Crystal; Symmetry; Functional; CBM spin splitting (HSE06) [meV]; Linear spin-splitting coefficient at the conduction band minimum (HSE06) [eV Å]; Proportion of Rashba-type spin texture at the CB edge calculated with HSE06 [%]; Proportion of conduction band edge spin polarization along one axis, HSE06 hybrid functional [%]; HSE06 overall share of conduction-band-edge spins along a single axis [%]; Valley splitting at the valence band maximum (HSE06) [meV]
Ag1 S3 Ta1; P3_1; HSE06 with spin-orbit coupling; 9; 0.14; 4; 65; 34; 0.000